Calculations on MgMnSe2 (R-3m, #166) with r2SCAN yield a total magnetic moment per atom of 0.00 μB per atom.

With r2SCAN, we obtain for Na3Pd3IrO8 (C2/m, #12) a shortest Ir–O bond length of 1.95 Å, a shortest Pd–O bond length of 2.00 Å and a shortest Na–O bond length of 2.28 Å.

Calculations on C13H9ClN2O4 (P-1, #2) with r2SCAN+rVV10 yield an effective mass of electrons of 10.00 m_0.

With r2SCAN + SOC, we obtain for KInS2 (C2/c, #15) an energy separation of the spin-split valence bands of 0.00 meV, a valence-band spin-splitting constant of 0.00 eV Å, a conduction band spin-splitting energy of 0.00 meV and a conduction band spin splitting parameter αc of 0.00 eV Å.

With r2SCAN + SOC, we obtain for C4H6AgN3O5 (Pnma, #62) an energy separation of the spin-split valence bands of 0.00 meV, a valence-band spin-splitting constant of 0.00 eV Å, a conduction band spin-splitting energy of 0.00 meV and a conduction band spin splitting parameter αc of 0.00 eV Å.

Calculations on PtSnSb (P2/m, #10) with r2SCAN yield a real part ε1 of the complex permittivity for 633 nm light of 5.8 and an ε2 at 633 nm of 19.

With r2SCAN shifted to the HSE06 gap, we obtain for Li2PaSbO6 (R-3, #148) a n⊥c (λ = 589 nm) of 1.93 and an index of refraction for c-polarized light (589 nm) of 1.99.

With r2SCAN, we obtain for Ag3InGa3 (P63/mmc, #194) an interband part of Im ε(ω) at a photon energy of 0.5 eV of 181, an interband part of Im ε(ω) at a photon energy of 0.75 eV of 87, an interband part of Im ε(ω) at a photon energy of 1 eV of 63, an interband part of Im ε(ω) at a photon energy of 1.25 eV of 40, an interband part of Im ε(ω) at a photon energy of 1.5 eV of 26 and an interband part of Im ε(ω) at a photon energy of 2 eV of 15.